formula & space group & system & observed & functional & remark & result \\
\hline
scheelite-type strontium molybdate & I4₁/a & - & - & RS-DDH & - & calculated widest gap near the Fermi level 6.553 eV; calculated gap between filled and empty levels 6.553 eV \\
VIn2AlO6 & R3 & neutral O vacancy (site 2 of 2), 40-atom cell & - & HISS & - & calculated widest gap near the Fermi level 3.145 eV; calculated gap between filled and empty levels 3.145 eV; net spin moment of the cell 8 μB; largest spin moment on one atom 1.673 μB \\
cubic aluminum antimonide & - & - & band gap 1.62 eV (zincblende) & GW (G0W0@r2SCAN) & - & calculated widest gap near the Fermi level 1.651 eV; calculated gap between filled and empty levels 1.651 eV \\
In₅GaP₅As & Cm & Se_{P} (site 5 of 5), 1 in every 15 substituted & - & hybrid DFT (HSE06) & - & calculated widest gap near the Fermi level 1.170 eV; calculated gap between filled and empty levels 0.000 eV \\
Al₃P₂Sb & P4̄m2 & - & - & DFT (LDA) & - & calculated widest gap near the Fermi level 0.592 eV; calculated gap between filled and empty levels 0.592 eV \\
Ge7S2Te5 & Cm & Bi substituting for Te (site 3 of 5), 1 in 15 & - & hybrid DFT (HSE06) & - & calculated widest gap near the Fermi level 0.579 eV; calculated gap between filled and empty levels 0.000 eV \\
Y₂VPO₈ & I4̄m2 & Sb_{P}, 1 in every 4 substituted & - & hybrid DFT (HSE06) & - & calculated widest gap near the Fermi level 4.821 eV; calculated gap between filled and empty levels 4.821 eV \\
Ta₂VO₆ & P4₂/mnm & Ag_{Ta}, 1 in every 8 substituted & - & hybrid DFT (HSE06) & not the ground state & calculated widest gap near the Fermi level 0.575 eV; net spin moment of the cell 8 μB; largest spin moment on one atom 1.897 μB \\
CaPdO3 & P6322 & neutral Ca interstitial, 30-atom cell & - & DFT (PBEsol) & - & calculated widest gap near the Fermi level 0.915 eV; calculated gap between filled and empty levels 0.000 eV \\
Cd₃Hg₂Zn₃S₈ & P3m1 & Zn_{Hg}[0] (site 2 of 2), 48-atom simulation cell & - & hybrid DFT (HSE06) & - & calculated widest gap near the Fermi level 1.689 eV; calculated gap between filled and empty levels 1.689 eV \\
Sc₅Ga₂N₇ & C2/m & - & - & hybrid DFT (HSE06) & - & calculated widest gap near the Fermi level 1.772 eV; calculated gap between filled and empty levels 1.772 eV \\
Ba₂LaTaO₆ & R3̄ & Eu_{La}, 1 in every 4 substituted & - & DD-PBE0 & doubtful & calculated widest gap near the Fermi level 3.990 eV; calculated gap between filled and empty levels 3.990 eV \\